Calculated properties

At the HSE06 on r2SCAN geometries level, an O atom (bonded to 2 In and 2 Ga; 2.59 Å from the defect) at an O vacancy holding one H (charge +1; as H on metal; the missing O was bonded to 3 In and 1 Ga; nearest metals In at 2.1 Å, Ga at 2.1 Å, In at 2.4 Å, In at 2.6 Å and In at 3.3 Å) in a-In-Ga-O (cation ratio In:Ga = 2:1) (remark: such values missed their lab check; a learned potential made the glass) shows a ¹⁷O quadrupole coupling constant (C_Q) of -3.22 MHz.